First-principles data

We ran r2SCAN+rVV10 on a (10-12)-oriented hexagonal MgTe surface (space group P6_422) and found that its ionization potential (IP) is 5.42 eV. We ran r²SCAN on the (001) surface of Pt2MoO7 (space group P21/c) and found that its ionization potential (IP) is 7.18 eV. When the (100) surface of Sn3Sb4 (space group P-43m) is calculated with r2SCAN+rVV10, the ionization potential (IP) is 4.68 eV. When a (0001)-oriented rhombohedral CuBiP2Se6 surface (space group R-3) is calculated with r2SCAN+rVV10, the ionization potential (IP) is 5.99 eV. When a (001)-oriented monoclinic ordered Sb2Po2Se0.5S0.5 surface (space group P2/m) is calculated with r2SCAN+D4, the ionization potential (IP) is 4.58 eV. We ran r²SCAN on a (001)-oriented triclinic FeLiP2O7 surface (space group P-1) and found that its ionization potential (IP) is 7.03 eV.